Simulation summary

amorphous SiO2 surface with an OH density of 4.1 nm⁻², bis(tert-butylimido)bis(dimethylamido)molybdenum adsorbed on a full inhibitor layer of butylphosphonic acid (bound by BuPO3H2 + OH* → PC4H10O3* + H2O; 3.4 per nm²), 1.45 nm² cell by optB88-vdW//r²SCAN+rVV10 (remark: not checked against measurements; one patch of a glass that a learned potential made; the slab has a lower form) -> E_ads of the molecule (negative = bound) -1.36 eV